DFT results

PBEsol run on Cu4PdSr in P-6m2, +1.5% (0001) biaxial strain, out-of-plane dimension fixed finished: energy relative to the unstrained cell = 3.171 meV/atom, mean in-plane stress, positive in tension = 3.080 GPa
PBEsol run on Au2CaSn7 in I4/mmm, [001] axis strained by +2.25%, remaining dimensions unchanged (remark: doubtful) finished: energy relative to the unstrained cell = 2.609 meV/atom
r2SCAN run on CsS8Y5 in C2/m, biaxially strained by -1.2% in the (001) plane finished: energy relative to the unstrained cell = 2.761 meV/atom, mean in-plane stress, positive in tension = -1.290 GPa
vdW-DF2 run on AlB2-type chromium diboride in P6/mmm, +2% (0001) biaxial strain, out-of-plane dimension fixed (remark: doubtful) finished: energy relative to the unstrained cell = 11.62 meV/atom, mean in-plane stress, positive in tension = 11.14 GPa
PBEsol run on IrNb in P4/mmm, biaxially strained by -2.4% in the (100) plane (remark: doubtful) finished: energy relative to the unstrained cell = 32.63 meV/atom
PET-OMAD-S (machine-learned potential) run on Si2Sn3 in R3m, [11-20] axis strained by +1.6%, remaining dimensions unchanged finished: energy relative to the unstrained cell = 1.962 meV/atom, uniaxial stress, positive in tension = 1.362 GPa
r²SCAN+SOC run on A15 V3Sn in Pm-3n, -1.5% biaxial strain in the (111) plane, other dimensions held finished: energy relative to the unstrained cell = 8.027 meV/atom, mean in-plane stress, positive in tension = -5.819 GPa
PET-MAD-S 1.6 (machine-learned potential) run on Zr6Ge2N in P-31m, -2% biaxial strain in the (11-20) plane finished: energy relative to the unstrained cell = 11.18 meV/atom, mean in-plane stress, positive in tension = -4.340 GPa
SevenNet-0 (machine-learned potential) run on HfMo2N4V in P3m1, biaxially strained by -0.5% in the (0001) plane finished: energy relative to the unstrained cell = 0.831 meV/atom, mean in-plane stress, positive in tension = -2.609 GPa
PBEsol run on Ge7S2SeTe4 in R3m, biaxially strained by +0.8% in the (0001) plane finished: energy relative to the unstrained cell = 0.946 meV/atom, mean in-plane stress, positive in tension = 0.854 GPa
PBEsol run on Cu2HgS4Ti in I-42m, ε_[100] = +1.5%, uniaxial finished: energy relative to the unstrained cell = 0.442 meV/atom, uniaxial stress, positive in tension = 0.514 GPa
MACE-MPA-0 (machine-learned potential) run on Ba2Cl2PTl in P-6m2, ε_[1-100] = -0.75%, uniaxial finished: energy relative to the unstrained cell = 0.170 meV/atom, uniaxial stress, positive in tension = -0.210 GPa
r2SCAN run on SrTa4O11 in P6322, +2% uniaxial strain along [1-100], other dimensions held finished: energy relative to the unstrained cell = 2.740 meV/atom, uniaxial stress, positive in tension = 3.620 GPa
PET-OMAD-S (machine-learned potential) run on Ag2AuBa3Mg6Pt3 in Fmm2, biaxially strained by +1.5% in the (010) plane finished: energy relative to the unstrained cell = 2.550 meV/atom, mean in-plane stress, positive in tension = 1.175 GPa
PET-MAD-S 1.6 (machine-learned potential) run on HgS4SnZn2 in I-42m, -3% (001) biaxial strain, out-of-plane dimension fixed finished: energy relative to the unstrained cell = 16.14 meV/atom, mean in-plane stress, positive in tension = -3.767 GPa
SevenNet-l3i5 (machine-learned potential) run on Ba2GeSnZn2 in P-6m2, ε_[0001] = +1.5%, uniaxial finished: energy relative to the unstrained cell = 0.602 meV/atom, uniaxial stress, positive in tension = 0.430 GPa